r2SCAN run on Li4Cu2TaVS8 in P-4m2 finished: formation energy from the elements = -1.11 eV atom⁻¹
r2SCAN run on TlAgS in Pnma, (210) surface finished: surface energy σ = 0.29 J m⁻²